First-principles data

When ordered Mg0.5Cd0.5Te [R3m, no. 160] is calculated with DFT (r2SCAN), the powder SHG coefficient is 25.2 pm/V, the maximum SHG coefficient d for parallel pump and harmonic polarizations is 36.0 pm/V and the Miller δ is 0.192 pm/V.
When ordered ZnTe0.5Se0.5 [I-42d, no. 122] is calculated with DFT (r2SCAN), the powder SHG coefficient is 29.9 pm/V, the maximum SHG coefficient d for parallel pump and harmonic polarizations is 40.9 pm/V and the Miller δ is 0.126 pm/V.
We ran DFT (r2SCAN) on Rb2Li5B7O14 [Ama2, no. 40] and found that its powder SHG coefficient is 0.41 pm/V, its maximum SHG coefficient d for parallel pump and harmonic polarizations is 0.58 pm/V and its Miller δ is 0.134 pm/V.
We ran DFT (r2SCAN) on ordered Mg0.5Zn0.5Se [Cm, no. 8] and found that its powder SHG coefficient is 8.26 pm/V, its maximum SHG coefficient d for parallel pump and harmonic polarizations is 11.6 pm/V and its Miller δ is 0.112 pm/V.
We ran DFT (r2SCAN) on silver gallium tin selenide (AgGaSnSe4) [I-4, no. 82] and found that its powder SHG coefficient is 51.2 pm/V, its maximum SHG coefficient d for parallel pump and harmonic polarizations is 69.9 pm/V and its Miller δ is 0.178 pm/V.
We ran DFT (r2SCAN) on ZnAl2Se3S [P1, no. 1] and found that its powder SHG coefficient is 10.4 pm/V, its maximum SHG coefficient d for parallel pump and harmonic polarizations is 15.1 pm/V and its Miller δ is 0.122 pm/V.
We ran DFT (r2SCAN) on cesium silver zirconium telluride (Cs2Ag2ZrTe4) [C222, no. 21] and found that its powder SHG coefficient is 7.04 pm/V, its maximum SHG coefficient d for parallel pump and harmonic polarizations is 9.62 pm/V and its Miller δ is 0.068 pm/V.
When Al2CO (aluminium monoxycarbide) [Pna21, no. 33] is calculated with DFT (r2SCAN), the powder SHG coefficient is 1.52 pm/V, the maximum SHG coefficient d for parallel pump and harmonic polarizations is 3.04 pm/V and the Miller δ is 0.025 pm/V.
We ran DFT (r2SCAN) on C12H8CdN2O4S [P-421m, no. 113] and found that its powder SHG coefficient is 0.03 pm/V, its maximum SHG coefficient d for parallel pump and harmonic polarizations is 0.04 pm/V and its Miller δ is 0.005 pm/V.
We ran DFT (r2SCAN) on Cu2SiS3 [Cmc21] and found that its powder SHG coefficient is 5.79 pm/V, its maximum SHG coefficient d for parallel pump and harmonic polarizations is 10.2 pm/V and its Miller δ is 0.018 pm/V.
When K6Ge2O7 [P21/c] is calculated with DFT (r2SCAN), the powder SHG coefficient is 0.00 pm/V and the maximum SHG coefficient d for parallel pump and harmonic polarizations is 0.00 pm/V.
When Ag2SiSe3 [Cmc21] is calculated with DFT (r2SCAN), the powder SHG coefficient is 26.2 pm/V, the maximum SHG coefficient d for parallel pump and harmonic polarizations is 29.7 pm/V and the Miller δ is 0.091 pm/V.